hydroxylated α-cristobalite SiO$_{2}$(101) (single silanols, 4.9 OH/nm²), band of the O-C stretch of CH3 bonded to O (one mode per cell) at the reacting site after the step O-H* + SiMe3(OMe) → O-SiMe2(OMe)* + CH4, 1.6 nm² cell | rev-vdW-DF2 (remark: such values missed their lab check in r2SCAN+rVV10; the product may have lower forms) | harmonic frequency ω 1026 1/cm